DFT results

We ran HISS on a Ga dopant on an Al site in α-alumina (net spin 0 μB at charge 0 and 1 μB at charge -1) (remark: one charge is never the lowest (negative U); this method missed its lab check) and found that its (-1/0) thermodynamic transition level above the valence band edge is 8.66 eV and its (-1/0) thermodynamic transition level below the conduction band edge is 0.78 eV. We ran transition-state theory on ωB97M-V//r2SCAN+rVV10 on the reaction O-H* + MoOF4 → O-MoOF3* + HF at a full inhibitor layer of acetic acid (bound by AcOH + OH* → C2H3O2* + H2O; 3.4 per nm²), less one molecule per cell, on amorphous SiO2 with 4.1 OH/nm² (1.45 nm² cell, gas at 10 Pa) (remark: not checked against measurements; one patch of a glass that a learned potential made; the slab has a lower form; with estimated vibrations) and found that its log10(net TOF / s⁻¹) at 250 °C, without competing reactions is -2.0, its log10(net TOF / s⁻¹) at 400 °C, without competing reactions is -1.7 and its log10(net TOF / s⁻¹) at 550 °C, without competing reactions is -1.5. When the aqueous cleavage of the Si-O bond of Si(OH)3-OH by HF2⁻ (no further explicit waters, etchant at 1 mol/L, associative path) is calculated with r2SCAN-D4/SMD//B3LYP-D4 (remark: this method missed its lab check; the change with temperature is unreliable; with so few waters the separated reactants lie too high, so the etchant seems too reactive), the log10 k (Eyring, per bond, k in s⁻¹, 80 °C, 1 M etchant) is 6.5. When Si(nPr)(OMe)3 adsorbed on hydroxylated monoclinic HfO2(-111), with 2.3 terminal OH and 2.3 bridging OH per nm² (coverage 0.76 per nm², intact) is calculated with HSE06-D3//r2SCAN+rVV10 (remark: not checked against measurements), the E_slab+ads − E_slab − E_ads,free is -2.41 eV. We ran r²SCAN on the Lu vacancy on the Lu-terminated C15-Al2Lu(100) surface (ideal cut, lowest-energy termination) (remark: not checked against measurements; a lower path may exist; uses lower magnetic states in which it wasn't relaxed; this ideal face wouldn't be stable in equilibrium) and found that its Vineyard attempt frequency (along the slower of two perpendicular surface axes) is 12 THz and its magnitude of the saddle's imaginary frequency (along the slower of two perpendicular surface axes) is 0.9 THz. When a surface Ru atom (bonded to 9 Ru, and to N of the adsorbate; 0.1 Å above the adsorbate-free surface's top heavy atom; one of 2 alike) beside the adsorbed product of the step Hf(NMe2)4 → Hf(NMe2)3* + NMe2* on bare Ru(0001) surface (coverage 0.99 per nm²) is calculated with r2SCAN ΔSCF on r2SCAN+rVV10 geometries (remark: its lab check passed, but had no case like this; the product may have lower forms), the binding energy of the Ru 3d5/2 photoemission line (zero at the Fermi level, calibrated using one measured line) is 279.76 eV, the XPS chemical shift of Ru 3d5/2 from the substrate component is -0.24 eV, the initial-state contribution to the substrate-referenced ruthenium 3d5/2 binding-energy shift is -0.18 eV and the Ru 3d5/2 core-level shift from the substrate line (final-state part only) is -0.06 eV. When Li on Zn's site in InGaZnO4 [P2/m] (Ga and Zn ordered in rows, charge 0, spin 1/2, about C1 symmetry, nucleus: Ga with 5 O at 1.87 to 2.12 Å, 1.91 Å from the atom with the most spin) is calculated with r2SCAN on HSE06 geometries (remark: the isotropic part lacks core polarization; in a test radical the isotropic part was over 25% off the all-electron value), the ⁶⁹Ga isotropic hyperfine coupling is -79.5 MHz and the axial hyperfine coupling constant b of ⁶⁹Ga (with A∥ = a + 2b) is -1.34 MHz. We ran optB88-vdW//rev-vdW-DF2 on the reaction 2 Al(CH3)3(g) + 5 MoO2Cl2(g) → Mo(s) + 4 MoOCl2(g) + 2 AlCl(g) + 6 CO(g) + 9 H2(g) (remark: this method missed its lab check, putting depositions too far uphill) and found that its electronic reaction energy ΔE_r is 19.85 eV, its free energy change of the reaction at 200 °C, 1 bar of each gas is 8.95 eV, its free energy change of the reaction at 300 °C, 1 bar of each gas is 7.07 eV and its free energy change of the reaction at 400 °C, 1 bar of each gas is 5.19 eV. We ran transition-state theory on PBEsol with r2SCAN+rVV10's prefactor on a single Ru adatom on Au(100) (remark: the same calculation in r2SCAN+rVV10 missed its lab check on barriers; the adatom is metastable, as it's lower once it enters or rearranges the surface) and found that its single-path hopping rate in the most favorable direction at 25 °C is 1.3e-11 s⁻¹, its single-path hopping rate in the most favorable direction at 100 °C is 6.8e-07 s⁻¹, its single-path hopping rate in the most favorable direction at 250 °C is 0.17 s⁻¹ and its single-path hopping rate in the most favorable direction at 400 °C is 170 s⁻¹. When the CH2CHC(O)CHCHCHC + O → CH2CHC(O)CHCCHC + OH reaction with all species adsorbed on Ni(111) is calculated with r2SCAN+rVV10//rev-vdW-DF2 (remark: not checked against measurements; close to its periodic image, so may depend on the cell's size), the Δ_rE for separately adsorbed species is 0.24 eV. We ran transition-state theory on rev-vdW-DF2//r2SCAN+rVV10 on the reaction [C2H3O2]* + HfI4 → I* + [C2H3O2]HfI3* at a full inhibitor layer of acetic acid (bound by AcOH → C2H3O2* + ½ H2; 6.7 per nm²) on bare Cu(111) (1.48 nm² cell, gas at 10 Pa) (remark: not checked against measurements; the top may be a constrained point on the way into the layer; with estimated vibrations) and found that its k_B T² d ln k/dT for the reaction from the adsorbed state at 250 °C is 0.39 eV, its log10 of the forward rate constant from the adsorbed state (s⁻¹) at 250 °C is 10.0 and its lg(r_f / s⁻¹) per site, reverse reaction excluded, T = 250 °C is -1.3. When atomic F adlayer on Al/Co-terminated CoAl(110) (0.91 nm² cell) is calculated with RPBE//rev-vdW-DF2 (remark: not checked against measurements; the surface itself rearranges; may include the slab's own magnetism; the program warned about an electronic state), the mean formation energy per adsorbate at 13.2 per nm², against F2(g) is -3.26 eV. We ran r²SCAN on wurtzite-type Al0.75Sc0.25N containing Zr at 12.5% of cation sites and charge-balancing cation vacancies at 4.17% of cation sites (stress-free, one quasi-random Al28Sc12Zr6N48 cell, single domain) (remark: not checked against measurements) and found that its stress-form piezoelectric constant (e33) is 2.88 C/m², its stress-form piezoelectric constant (e31) is -0.59 C/m², its stress-form piezoelectric constant (e15) is -0.17 C/m² and its effective thin-film piezoelectric coefficient e31,f is -2.35 C/m². We ran binary-encounter-Bethe (BEB) theory on Hartree-Fock orbitals with an ωB97M-V threshold on gaseous MoO2Cl(NEtMe) (name: chloro(ethylmethylamido)dioxomolybdenum) (remark: not checked against measurements; Hartree-Fock's electronic state may differ from DFT's) and found that its electron collisional ionisation rate coefficient in a Maxwellian plasma with kT_e = 2 eV is 2.3e-16 m³/s, its electron collisional ionisation rate coefficient in a Maxwellian plasma with kT_e = 3 eV is 2.2e-15 m³/s, its electron collisional ionisation rate coefficient in a Maxwellian plasma with kT_e = 5 eV is 1.7e-14 m³/s and its electron collisional ionisation rate coefficient in a Maxwellian plasma with kT_e = 10 eV is 1.1e-13 m³/s. We ran HSE06 on r2SCAN geometries on an Zn atom inserted into amorphous TiO2 (Fermi level at mid-gap) (remark: not checked against measurements; a learned potential made the glass) and found that its most stable charge state is 2 e. When a C atom (in C2H6Ga; bonded to 3 H and Ga; one of 2 alike) of reacted GaMe3 (split into C2H6Ga (on Si) and CH3 (on Si)) on Si(100)-p(2×2) (clean, buckled dimers) (coverage 0.85 per nm²) is calculated with HSE06 ΔSCF on r2SCAN+rVV10 geometries (remark: not checked against measurements; other products may be lower), the C 1s core-level shift (CLS) referenced to C with 3 H and one Ga as bonded neighbors in the free TMGa molecule is -0.72 eV. We ran G₀W₀@r2SCAN + r2SCAN relaxation energies on C on Hf's site in HfZrO4 [P-1] (an ordered alloy) (remark: a charge may not be stable; the host's gap may be too narrow; the carriers probably lie mostly on the host's atoms; not converged with the cell's size; not checked against measurements) and found that its (-1/0) thermodynamic transition level above the valence band edge is 4.77 eV. We ran RPBE on CH3F on clean C54-TiSi2(001) (coverage 0.64 per nm², intact) (remark: not checked against measurements; the thin slab distorts; the surface is metastable, as it has a lower form) and found that its E_slab+ads − E_slab − E_ads,free is -0.22 eV. We ran r2SCAN-D4//PBE0-D3(BJ) on the gas-phase reaction TiCp(OMe)3 + H2 → TiCpH(OMe)2 + MeOH (remark: not checked against measurements) and found that its reaction enthalpy at 298 K is 129.0 kJ/mol. We ran transition-state theory on HSE06-D3(BJ)//r2SCAN+rVV10 on the reaction O-H* + HfCl4 → O-HfCl3* + HCl at a full inhibitor layer of ethanol (bound by EtOH + OH* → C2H5O* + H2O; 5.6 per nm²), less one molecule per cell, on Cu2O(100) with 5.6 bridging OH per nm² (a model of copper's native oxide) (1.43 nm² cell, gas at 10 Pa) (remark: not checked against measurements; with estimated vibrations) and found that its log10 of the forward rate constant from the adsorbed state (s⁻¹) at 250 °C is 4.6. We ran r2SCAN+rVV10//rev-vdW-DF2 on CH3I surface species on a Mo3Si(110) slab with silicon termination (remark: the same calculation in rev-vdW-DF2 missed its lab check on binding energies) and found that its adsorption Gibbs free energy ΔG_ads(T, p) at T = 200 °C and p = 10 Pa, harmonic approximation is 0.33 eV, its adsorption Gibbs free energy ΔG_ads(T, p) at T = 300 °C and p = 10 Pa, harmonic approximation is 0.55 eV and its adsorption Gibbs free energy ΔG_ads(T, p) at T = 400 °C and p = 10 Pa, harmonic approximation is 0.77 eV. We ran LDA on r2SCAN+rVV10 geometries on a free-standing (100) film of 6 cation layers cut from polar orthorhombic (Pca21) Hf0.5Zr0.5O2 (polar axis c, Hf and Zr in alternate planes, 1×2 cell, bare, doped with 2 Gd for Hf and 1 O vacancy per 51 Å² cell, dopants in the second cation layer at the face with the lower vacuum level before doping) (remark: the same calculation in r2SCAN+rVV10 missed its lab check; the doped film is only metastable; the doped film is only metastable with the dopants in the middle) and found that its seg. energy w.r.t. mid-slab (favorable if negative) is -0.105 eV per Gd. When an N DB with two Al back bonds and one Ga back bond near the Si3N4/Al0.25Ga0.75N interfaces on the polar faces (0.8 Å into the Al0.25Ga0.75N from interface 2, the N face, (000-1), of Al0.25Ga0.75N against Si3N4, total charge 0, reaction: N-H + H′2 → N-H′ + HH′) is calculated with r2SCAN+rVV10 (remark: one path at one site in one model; an end point may not be fully relaxed; more than one step, with one saddle converged; the path dips below its end; not checked against measurements), the backward barrier is 0.84 eV. We ran scalar-relativistic CCSD(T) on a two-atom system of uncharged Zn and Au in free space (lowest electronic state found, classical scattering by the repulsive part of the potential, by centre-of-mass energy) (remark: not checked against measurements) and found that its momentum-transfer cross section at 100 eV is 4.67 Å².